GGA-PBEsol gives NaLiS (P63/mmc) (remark: doubtful) a calculated band gap of 3.01 eV.
HSE06 predicts that TiGeSiO6 (P2) (-1% uniaxial strain along [010]) has a calculated band gap of 6.03 eV.
HSE06 gives InAlAsSb (Pmm2, #25) ([001] axis strained uniaxially by +3.6%) a calculated band gap of 0.57 eV.
GGA-PBE predicts that Cu8O3S (P-42m, #111) has a calculated band gap of 0.66 eV.
GGA-PBE gives NaLiTa2S6 (R3) a calculated band gap of 1.03 eV.
Measurements on BaTiO3 (Pm-3m) find a band gap of 3.41 eV (thermal gap from high-temperature equilibrium conductivity (above 600 C), conductivity minimum vs PO2). GGA-PBE gives cubic perovskite barium titanate a calculated band gap of 1.88 eV.
WC gives CdMg2Bi2 (P-3m1, #164) a calculated band gap of 0.00 eV.
LDA gives Pb2GeSiO8 (Cmm2, #35) (+0.5% biaxial strain parallel to (010)) a calculated band gap of 0.00 eV.
r²SCAN gives Ca3CdO4 (Cmmm, #65) (uniaxially strained by -1.5% along [100], zero transverse strain) a calculated band gap of 3.32 eV.
r²SCAN gives Zr2TiGeO8 (Cm, #8) (+3% biaxial strain parallel to (100), zero out-of-plane strain) a calculated band gap of 3.46 eV.
PBE+D3(BJ) predicts that Ga2AlP2Sb (P3m1) has a calculated band gap of 0.00 eV.
PBE+D3(BJ) gives ordered CdS0.5Te0.5 (P3m1, #156) (remark: doubtful: so small a gap may close between the k-points) a calculated band gap of 0.04 eV.